compound & system & method & remark & interatomic potential at 0.6 Å [eV] & interatomic potential at 0.7 Å [eV] & interatomic potential at 0.8 Å [eV] & interatomic potential at 0.9 Å [eV] & interatomic potential at 1 Å [eV] & interatomic potential at 1.1 Å [eV] \\
\hline
isolated neutral Ge–Kr atom pair & lowest-energy electronic solution found, vs. two non-interacting atoms & scalar-relativistic LDA & not checked against measurements & 1045.0 & 579.8 & 338.5 & 209.8 & 136.0 & 90.42 \\